A sulfur vacancy defect (Vac_S) in Ag4 Ge2 Hg1 S7 (Cc) (at (0.39, 0.19, 0.61), Wyckoff 4a) was studied in HSE06 hybrid DFT (remark: further charges may be stable), where its charge-state transition level (2+/0) referenced to the VBM equals 0.49 eV and its charge-state transition level (2+/0) under the CBM equals 1.14 eV.
Within r2SCAN meta-GGA, a neutral nickel vacancy defect (Vac_Ni) in Ge4 La3 Ni2 Pt2 (Immm) (Ni-rich conditions) is found to have a ΔE_f of 0.82 eV.
Within r2SCAN with HSE06 band edges, antimony at the tellurium position (Sb_Te) in monoclinic Bi2Te2O5(TeO3)2 (4e (0.18, 0.64, 0.07), under optimal growth conditions for forming this defect) is found to have a defect formation energy with E_F halfway between the VBM and CBM of 0.82 eV.
Within r2SCAN meta-GGA, the (100) surface of LiSbF4 (P213) (ending in F over F, Sb and Li) is found to have an energy of occupied surface states above the valence band maximum of 0.10 eV, an unoccupied surface-state position below the conduction band edge of 0.13 eV and an average surface stress (f_xx + f_yy)/2 (positive in tension) of 0.2 N/m.
Within r2SCAN+rVV10 with HSE06 band edges, chromium at the copper position (Cr_Cu) in Ba1 Cu2 Ge1 Se4 (P3121) is found to have an E_ZPL (electron capture, initial charge +1) of 0.99 eV, a lattice reorganization energy λ (e⁻ capture, initial q = +1) of 0.15 eV, an average phonon energy for electron capture in charge state +1 of 22 meV, a lower bound on the HR factor for electron capture at charge +1 of 6.6, a classical ΔE_b for nonradiative electron capture at charge +1 of 1.20 eV and a free-to-bound emission peak (radiative electron capture, initial q = +1) of 0.84 eV.
Within HSE06 hybrid DFT, an oxygen vacancy defect (Vac_O) in K1 O13 P4 Ta1 (P212121) (at (0.1, 0.4, 0.92), Wyckoff 4a) (remark: further charges may be stable) is found to have a charge-state transition level (2+/0) referenced to the VBM of 2.41 eV and a charge-state transition level (2+/0) under the CBM of 3.02 eV.
The (001) surface of La1 O6 Y3 (C2) (Y-terminated, with O beneath, from the bulk band edges) was studied in r2SCAN meta-GGA, where its E_vac − E_VBM equals 4.49 eV.
The (0001) surface of Lu1 Rb1 S2 (R-3m) (terminated by half a layer of Rb, with S beneath, from the bulk band edges) was studied in r2SCAN+rVV10 (remark: The ionisation energy lies outside the usual range, so it may be wrong), where its E_vac − E_VBM equals 1.56 eV.